{"compound": "SmMnSi", "space_group": "No. 129", "system": "(100) surface, 7.8 Å film", "method": "PBEsol", "density of states within about 0.2 eV of the Fermi level [states/eV per atom]": 3.459, "spin polarisation near the Fermi level [%]": 77.22, "largest spin moment on one atom [μB]": 5.706}
{"compound": "SrSnS2", "space_group": "No. 31", "system": "(110) surface, 11.7 Å film", "method": "PBEsol", "surface energy [J/m2]": 0.74}